| Compound | Case | Functional | Remark | Result |
|---|---|---|---|---|
| LaF3 (0001) | reaction La* + F* + CF3COOH(g) → La(CF3COO)* + HF(g) at a top La atom (originally bonded to 9 F), 1.33 nm² cell | rev-vdW-DF2//r²SCAN+rVV10 | not checked against measurements | ΔE_rxn for the ligand-uptake step -0.14 eV |
| the reaction RuO(PhEt)* → RuO* + PhEt* on Ru(10-11) | PhEt: ethylbenzene | harmonic transition-state theory on RPBE//rev-vdW-DF2 | an adsorbate's ring lies on the surface, and has nearly left its metal | log10 k_fwd (s⁻¹) at 200 °C 11.5; log10 k_fwd (s⁻¹) at 300 °C 11.8; log10 k_fwd (s⁻¹) at 400 °C 11.9 |
| P-for-Si substitution at the B20 CoSi(001)//O-terminated α-quartz SiO2(0001) coincidence interface | one solute atom per 1.54 nm², matched at 8:7 surface cells, rotated by 0°, SiO2 strained by 2.9% and 1.8% | RPBE | not checked against measurements; an idealized interface, with no sites tried inside the SiO2; the partner has distorted; the host has moments that may be an artifact; the interface was relaxed in a higher electronic state | E_seg at the most stable segregation site, relative to a substitutional site in bulk CoSi (negative if bound) -0.63 eV |
| amorphous In-Zn oxide (In:Zn = 2:1) | In atom (with a share of the trapped electrons; neighbours O at 2.14, 2.15, 2.15 and 2.21 Å; nearest metal In at 2.73 Å; 2.3 Å from the defect) at an O vacancy holding one H (charge -1; as H on metal; the missing O was bonded to 3 In; nearest metals In at 1.7 Å, In at 2.3 Å, In at 2.5 Å, In at 3.0 Å and In at 3.0 Å) | HSE06 on r²SCAN geometries | such values missed their lab check, which had only other elements; a learned potential made the glass; the structure isn't a minimum in HSE06; it may ionize in a larger cell; metals trap two of the electrons, and in HSE06 such forms are almost never as stable as charge +1 | ¹¹⁵In quadrupole coupling C_Q (eQV_zz/h) -247 MHz; quadrupolar asymmetry 0.37 |
| β-ZrF4(100) with one extra ZrF4 unit | reaction Zr* + 4 F* + SiI4(g) → ZrF3I(g) + SiFI3(g) at the added Zr atom (originally bonded to 6 F), 1.54 nm² cell | RPBE//r²SCAN+rVV10 | r2SCAN+rVV10 missed its lab check on which materials etch | overall reaction energy per atom removed -0.33 eV |
| bare Ir(111) | band of the rock of CH3 bonded to Ir (mixed with the rock of CH3 bonded to Ga; 2 modes per cell) at the reacting site after the step GaMe3 → GaMe2* + Me*, 1.0 nm² cell | rev-vdW-DF2 | not checked against measurements; the product may have lower forms | IR intensity per cell from the dynamic dipole normal to the surface 2.0 km/mol |
| reaction H2* → 2 H* on Ru/Si-terminated CsCl-type RuSi(110) precovered with 14.4 H per nm² | 0.97 nm² cell | harmonic transition-state theory on RPBE//rev-vdW-DF2 | getting through the layer probably has a higher barrier | log10 k_fwd (s⁻¹) at 200 °C 8.3; log10 k_fwd (s⁻¹) at 300 °C 8.6; log10 k_fwd (s⁻¹) at 400 °C 8.8; log₁₀(k_−1/s⁻¹), reverse step, per site with θ = 1 for each reacting adsorbate, T = 300 °C 12.4; log10 of the reactive sticking probability at 300 °C, assuming no blocking by the layer -3.7 |
| amorphous Ga-Zn-O with Ga:Zn = 1:2 | Ga atom (bonded to 4 O at 1.80 to 1.87 Å), defect-free, quenched sample 7 | HSE06 on r²SCAN geometries | such values missed their lab check; a learned potential made the glass | ⁷¹Ga NMR quadrupolar coupling parameter C_Q 15.1 MHz |